DFT results

Crystal & System & Functional & Remark & min E$_{seg}$ vs. substitutional solute in bulk CuAl$_2$ (E$_{seg}$ < 0: segregation favored) [eV] \\
\hline
Cl substituting for Cu at the (112)[1-10] symmetric tilt grain boundary in θ-CuAl2 & one solute atom per 0.83 nm² & DFT-r2SCAN & not checked against measurements; the solute relaxes over 1 Å off that site & -1.48 \\